Computed values

ordered Sn0.8Ge0.2Te (No. 79) / PBEsol / Hill-averaged shear modulus GH: 27.38 GPa / VRH Young's modulus: 67.92 GPa / single-crystal elastic constant C11: 122.6 GPa / single-crystal elastic constant C12: 19.50 GPa / single-crystal elastic constant C13: -0.39 GPa
ZrCuGeAs(100) slab (No. 129), 9.2 Å slab / optPBE-vdW / average DOS within approximately ±0.2 eV of the Fermi level: 0.420 states/eV per atom
In5Ga3Se4S4 (No. 156), Va_Ga^{×} defect (site 2 of 3), 48-site supercell / HSEsol / cell spin magnetic moment: 1 μB / maximum local spin moment: 0.107 μB
indium tin selenide (InSnSe3) (No. 162), atomically thin sheet, number of layers: 2 / LDA / EA: 5.3 eV
calcium yttrium hafnium arsenide (Ca3YHf2As6) (No. 12), (010) face, 11.9 Å slab / HSE06 (remark: doubtful: it includes the strain energy of another functional's geometry) / surface energy per unit area: 1.1 J/m²
chromium molybdenum boride (Cr3MoB4) (No. 8) / PBEsol / average DOS within approximately ±0.4 eV of the Fermi level: 0.637 states/eV per atom / CrB–MoB mixing energy (Cmcm endmembers as reference): 36.28 meV per atom
ZrS2, sheet / HISS / EA: 5.0 eV
In2Al3P5 (Cm), Zn substituting for Al (site 2 of 3), 1 in 9 / PBEsol / calculated largest gap near EF: 1.448 eV / calculated gap between the highest occupied and lowest unoccupied levels: 0.000 eV